First-principles data

Formula; Space group; Method; Phonon-limited resistivity at 77 K by Ziman's formula in r2SCAN, with any correction for spin-orbit coupling [μΩ cm]
TaRhGa; P-62m; the Boltzmann equation for a metal (r²SCAN, scaled by Ziman's formula, with PBEsol's spin-orbit correction); 15.14
Hf2NbTe2; I4/mmm, #139; the Boltzmann equation for a metal (r²SCAN, scaled by Ziman's formula, with PBEsol's spin-orbit correction); 7.26